1. CH2C(C)C* → CH2CC* + C* on Ru(0001): harmonic transition-state theory on optB88-vdW//rev-vdW-DF2 (remark: the same calculation in rev-vdW-DF2 missed its lab check on barriers) log10 k_fwd (s⁻¹) at 200 °C 9.2, log10 k_fwd (s⁻¹) at 300 °C 10.0, log10 k_fwd (s⁻¹) at 400 °C 10.5, log10 k_b (s⁻¹ per site, unit coverages) at 300 °C 3.1